Simulation summary

crystal	case	theory	remark	quadrupole interaction constant C_Q of the ⁷¹Ga nucleus [MHz]
amorphous InGaZnO4 with a low mass density of 4.75 g cm⁻³	Ga atom (bonded to 4 O; 3.70 Å from the defect) at an O vacancy (charge +2; the missing O was bonded to 1 In and 2 Zn; nearest metals In at 2.3 Å, Zn at 2.5 Å, Zn at 2.8 Å, Ga at 3.2 Å and Ga at 3.4 Å)	HSE06 on r²SCAN geometries	such values missed their lab check; a learned potential made the glass; the sign means little, as η is near 1	14.1